Simulation summary

Q: What does r2SCAN give for Ba2Mg6PdGa (space group No. 166)?
A: The Ba 5d PDOS at EF (states/eV/Ba atom) is 0.90, the Pd 4d PDOS at EF (states/eV/Pd atom) is 0.11, the Ga 4s PDOS at EF (states/eV/Ga atom) is 0.029 and the Ga 4p PDOS at EF (states/eV/Ga atom) is 0.36.

Q: What does r2SCAN give for Sr3Ir4Ga2 (space group No. 12)?
A: The Sr 4d PDOS at EF (states/eV/Sr atom) is 0.19, the Ir 5d PDOS at EF (states/eV/Ir atom) is 0.52, the Ga 4s PDOS at EF (states/eV/Ga atom) is 0.031 and the Ga 4p PDOS at EF (states/eV/Ga atom) is 0.25.

Task: estimate the r2SCAN result for WFe3Pd12 (space group No. 123).
Answer: W 5d PDOS at EF (states/eV/W atom) 1.05, Fe 3d PDOS at EF (states/eV/Fe atom) 0.42 and Pd 4d PDOS at EF (states/eV/Pd atom) 0.25

Task: estimate the r2SCAN result for Gd10Si8O3 (space group No. 191).
Answer: Gd 5d PDOS at EF (states/eV/Gd atom) 0.38, Gd 4f PDOS at EF (states/eV/Gd atom) 0.030, Si 3p PDOS at EF (states/eV/Si atom) 0.14 and O 2p PDOS at EF (states/eV/O atom) 0.021

Q: What does r2SCAN give for Ce3Mg2Pt3Ga (space group Amm2)?
A: The Ce 5d PDOS at EF (states/eV/Ce atom) is 0.89, the Ce 4f PDOS at EF (states/eV/Ce atom) is 2.07, the Pt 5d PDOS at EF (states/eV/Pt atom) is 0.15, the Ga 4s PDOS at EF (states/eV/Ga atom) is 0.044 and the Ga 4p PDOS at EF (states/eV/Ga atom) is 0.71.

Task: estimate the r2SCAN result for Ca3Rh2Ga4 (space group No. 12).
Answer: Ca 3d PDOS at EF (states/eV/Ca atom) 0.31, Rh 4d PDOS at EF (states/eV/Rh atom) 0.35, Ga 4s PDOS at EF (states/eV/Ga atom) 0.031 and Ga 4p PDOS at EF (states/eV/Ga atom) 0.36

Task: estimate the r2SCAN result for Zn6Ga12Sn (space group R-3m).
Answer: Zn 3d PDOS at EF (states/eV/Zn atom) 0.014, Ga 4s PDOS at EF (states/eV/Ga atom) 0.091, Ga 4p PDOS at EF (states/eV/Ga atom) 0.35, Sn 5s PDOS at EF (states/eV/Sn atom) 0.066 and Sn 5p PDOS at EF (states/eV/Sn atom) 0.33

Task: estimate the r2SCAN+rVV10 result for K2Ag2TeSe4 (space group C2/m).
Answer: Ag 4d PDOS at EF (states/eV/Ag atom) 0.069, Te 5s PDOS at EF (states/eV/Te atom) 0.00, Te 5p PDOS at EF (states/eV/Te atom) 0.082 and Se 4p PDOS at EF (states/eV/Se atom) 0.16

Task: estimate the r2SCAN result for FeIr3 (space group No. 59).
Answer: Fe 3d PDOS at EF (states/eV/Fe atom) 0.52 and Ir 5d PDOS at EF (states/eV/Ir atom) 0.67

Q: What does r2SCAN+rVV10 give for Sc4HfSb5 (space group No. 71)?
A: The Sc 3d PDOS at EF (states/eV/Sc atom) is 0.31, the Hf 5d PDOS at EF (states/eV/Hf atom) is 0.64, the Sb 5s PDOS at EF (states/eV/Sb atom) is 0.002 and the Sb 5p PDOS at EF (states/eV/Sb atom) is 0.087.

Q: What does r2SCAN give for Cu10ZnAl6 (space group P-31m)?
A: The Cu 3d PDOS at EF (states/eV/Cu atom) is 0.056, the Zn 3d PDOS at EF (states/eV/Zn atom) is 0.008 and the Al 3p PDOS at EF (states/eV/Al atom) is 0.25.

Q: What does r2SCAN give for Ni3SnSb5 (space group P2/m)?
A: The Ni 3d PDOS at EF (states/eV/Ni atom) is 0.33, the Sn 5s PDOS at EF (states/eV/Sn atom) is 0.052, the Sn 5p PDOS at EF (states/eV/Sn atom) is 0.25, the Sb 5s PDOS at EF (states/eV/Sb atom) is 0.050 and the Sb 5p PDOS at EF (states/eV/Sb atom) is 0.31.

Task: estimate the r2SCAN result for FeIrAs6 (space group No. 12).
Answer: Fe 3d PDOS at EF (states/eV/Fe atom) 0.089, Ir 5d PDOS at EF (states/eV/Ir atom) 0.012, As 4s PDOS at EF (states/eV/As atom) 0.002 and As 4p PDOS at EF (states/eV/As atom) 0.018

Task: estimate the r2SCAN result for Ti2Ge3 (space group Cmce).
Answer: Ti 3d PDOS at EF (states/eV/Ti atom) 0.74, Ge 4s PDOS at EF (states/eV/Ge atom) 0.020 and Ge 4p PDOS at EF (states/eV/Ge atom) 0.18

Task: estimate the r2SCAN result for La3Si2 (space group No. 71).
Answer: La 5d PDOS at EF (states/eV/La atom) 0.91, La 4f PDOS at EF (states/eV/La atom) 0.090 and Si 3p PDOS at EF (states/eV/Si atom) 0.14

Task: estimate the r2SCAN result for Zr4AuC2 (space group No. 63).
Answer: Zr 4d PDOS at EF (states/eV/Zr atom) 0.73, Au 5d PDOS at EF (states/eV/Au atom) 0.16 and C 2p PDOS at EF (states/eV/C atom) 0.12

Q: What does r2SCAN give for Y3Pt8Cu (space group No. 160)?
A: The Y 4d PDOS at EF (states/eV/Y atom) is 0.42, the Pt 5d PDOS at EF (states/eV/Pt atom) is 0.43 and the Cu 3d PDOS at EF (states/eV/Cu atom) is 0.081.

Task: estimate the r2SCAN result for La11Co4Ga9 (space group Cmmm).
Answer: La 5d PDOS at EF (states/eV/La atom) 0.59, La 4f PDOS at EF (states/eV/La atom) 0.092, Co 3d PDOS at EF (states/eV/Co atom) 0.71, Ga 4s PDOS at EF (states/eV/Ga atom) 0.017 and Ga 4p PDOS at EF (states/eV/Ga atom) 0.49

Q: What does r2SCAN+rVV10 give for Ge5SbTe4 (space group No. 139)?
A: The Ge 4s PDOS at EF (states/eV/Ge atom) is 0.094, the Ge 4p PDOS at EF (states/eV/Ge atom) is 0.12, the Sb 5s PDOS at EF (states/eV/Sb atom) is 0.029, the Sb 5p PDOS at EF (states/eV/Sb atom) is 0.64, the Te 5s PDOS at EF (states/eV/Te atom) is 0.013 and the Te 5p PDOS at EF (states/eV/Te atom) is 0.23.

Task: estimate the r2SCAN result for Y2SnGe2 (space group Cmmm).
Answer: Y 4d PDOS at EF (states/eV/Y atom) 0.54, Sn 5s PDOS at EF (states/eV/Sn atom) 0.081, Sn 5p PDOS at EF (states/eV/Sn atom) 0.52, Ge 4s PDOS at EF (states/eV/Ge atom) 0.042 and Ge 4p PDOS at EF (states/eV/Ge atom) 0.21

Task: estimate the r2SCAN result for HfPtGa (space group P-62m).
Answer: Hf 5d PDOS at EF (states/eV/Hf atom) 0.28, Pt 5d PDOS at EF (states/eV/Pt atom) 0.092, Ga 4s PDOS at EF (states/eV/Ga atom) 0.011 and Ga 4p PDOS at EF (states/eV/Ga atom) 0.096

Task: estimate the r2SCAN result for Zr3Te (space group No. 11).
Answer: Zr 4d PDOS at EF (states/eV/Zr atom) 0.90, Te 5s PDOS at EF (states/eV/Te atom) 0.017 and Te 5p PDOS at EF (states/eV/Te atom) 0.081

Task: estimate the r2SCAN result for Y3Fe2Sn4 (space group No. 2).
Answer: Y 4d PDOS at EF (states/eV/Y atom) 0.52, Fe 3d PDOS at EF (states/eV/Fe atom) 0.55, Sn 5s PDOS at EF (states/eV/Sn atom) 0.010 and Sn 5p PDOS at EF (states/eV/Sn atom) 0.14

Task: estimate the r2SCAN result for Sr2Ir2Sn (space group No. 15).
Answer: Sr 4d PDOS at EF (states/eV/Sr atom) 0.11, Ir 5d PDOS at EF (states/eV/Ir atom) 0.15, Sn 5s PDOS at EF (states/eV/Sn atom) 0.013 and Sn 5p PDOS at EF (states/eV/Sn atom) 0.23